Computed values

EAM (force field) gives CoAg2Cu [R3m, rhombohedral] (-3% axial strain along [0001] at fixed cross-section) a ΔE vs. the undeformed cell of 9.236 meV/atom and a uniaxial tensile stress (negative in compression) of -7.063 GPa.
DFT (LDA) gives IrCuAl4 [I422, tetragonal] (remark: doubtful: it includes the strain energy of another functional's geometry) a heat of formation of -0.45 eV/atom.
TPSS predicts that Co2NiSi6 [P-3m1] (at 16 GPa) has a calculated Eg of 0.00 eV.
DFT (LDA) gives FePd6In [P4/mmm, tetragonal] a magnetic moment per atom of 0.52 μB/atom.